Calculated properties

[r2SCAN ΔSCF] zincblende SiGe (F4̄3m), (Hᵢ + P(Si)) complex, an ordered alloy, charge 0, atom: P with 1 H at 1.49 Å and 4 Ge at 2.38 to 2.73 Å, part of the defect (remark: such values missed their lab check, which had only other elements; one k-point can split like atoms by about 0.3 eV): P 2p core-level binding energy shift relative to substitutional P on the Ge site in charge state +1 = -0.55 eV, initial-state P 2p binding-energy shift with respect to the P_Ge defect with charge +1 = -0.53 eV, core-hole screening contribution to the P 2p binding-energy shift with respect to substitutional P_Ge with charge +1 = -0.02 eV
[HSE06 ΔSCF on r2SCAN geometries] zincblende InP, point defect C(P), charge -1, atom: P with 4 In at 2.55 to 2.61 Å, 4.1 Å from the defect (remark: such values missed their lab check, which had only other elements; one k-point can split like atoms by about 0.3 eV): binding-energy shift of the P 2p photoemission peak from its position in the defect-free material = -0.30 eV
[PBEsol ΔSCF on r2SCAN geometries] wurtzite GaN (P6₃mc), (P(N) + O(N)) complex, charge +1, atom: P with 4 Ga at 2.20 to 2.21 Å, part of the defect (remark: such values missed their lab check, which had only other elements): P 2p core-level binding energy shift relative to substitutional P on the Ga site in charge state +2 = -5.25 eV
[HSE06 ΔSCF on r2SCAN geometries] cubic GaP, point defect Va(P), charge +1, atom: P with 4 Ga at 2.31 to 2.39 Å, 3.9 Å from the defect (remark: such values missed their lab check, which had only other elements): binding-energy shift of the P 2p photoemission peak from its position in the defect-free material = 0.44 eV
[r2SCAN ΔSCF] α-quartz SiO₂, (P(Si) + F(O)) complex, charge -2, atom: P with 2 O at 1.67 Å and 1 Si at 2.44 Å, part of the defect (remark: such values missed their lab check, which had only other elements): P 2p core-level binding energy shift relative to substitutional P on the Si site in charge state +1 = -7.38 eV, initial-state P 2p binding-energy shift with respect to the P_Si defect with charge +1 = -6.72 eV, core-hole screening contribution to the P 2p binding-energy shift with respect to substitutional P_Si with charge +1 = -0.66 eV
[HSE06 ΔSCF on r2SCAN geometries] beta-Si₃N₄ (P6₃/m), (P(Si) + P(Si)) complex, charge 0, atom: P with 4 N at 1.54 to 1.70 Å, part of the defect (remark: such values missed their lab check, which had only other elements): P 2p core-level binding energy shift relative to substitutional P on the Si site in charge state +1 = -1.50 eV
[r2SCAN ΔSCF] 4H-SiC, point defect P(C), 4H polytype, charge +1, on the C site with 4 Si at 1.89 Å, atom: P with 4 Si at 2.14 to 2.15 Å, part of the defect (remark: such values missed their lab check, which had only other elements): P 2p core-level binding energy shift relative to substitutional P on the Si site in charge state +1 = -3.04 eV, initial-state P 2p binding-energy shift with respect to the P_Si defect with charge +1 = -2.96 eV, core-hole screening contribution to the P 2p binding-energy shift with respect to substitutional P_Si with charge +1 = -0.08 eV